DFT results

zincblende GaP [F-43m, cubic], P vacancy (V_{P}), charge -2, spin 1/2, about C2 symmetry, nucleus: P with 4 Ga at 2.35 to 2.56 Å, 2.56 Å from the atom with the most spin, mean of 2 alike by r²SCAN on HSE06 geometries (remark: this charge is never the stable one; the isotropic part lacks core polarization) => ³¹P Fermi contact hyperfine constant 247 MHz, anisotropic part of the ³¹P hyperfine tensor, (A∥ − a_iso)/2 11.7 MHz